Q: What does rev-vdW-DF2 give for an antiparallel PtSe<sub>2</sub> bilayer at the midpoint of the sliding path from AbC AcB to AbC BaC (site letters run upward, cations lowercase and anions uppercase, external field D/ε0 measured along the upward surface normal, nuclei fixed) (remark: not checked against measurements)?
A: The relative energy ΔE at 2 V/nm (reference: AbC AcB stacking) is 31.42 meV per unit cell.

Task: estimate the rev-vdW-DF2 result for an antiparallel bilayer of ZrSe2 midway between AbC AcB and AbC BaC stacking (sites lettered from the bottom, anions in capitals, in an applied vertical field D/ε0, positive upward, atoms held fixed) (remark: not checked against measurements).
Answer: relative energy ΔE at 2 V/nm (reference: AbC AcB stacking) 14.23 meV per unit cell